Compound	Space group	System	Theory	Result
ordered AlAs₀.₂₅Sb₀.₇₅	No. 38	-	PET-OMat-S+D3(BJ) (machine-learned potential)	energy relative to the I-42m order 12.31 meV/atom
MgCd2Se3	P3m1	-	WC	hole mass (harmonic mean over directions) 0.240 m_e
cubic Cu₃N	-	+1.6% biaxial strain in the (110) plane, other dimensions held	PBEsol	energy relative to the unstrained cell 6.064 meV/atom; mean in-plane stress, positive in tension 4.377 GPa
Y₂Co₂O₅	No. 84	-	PET-OMat-S (machine-learned potential)	volume 11.8 Å³ per atom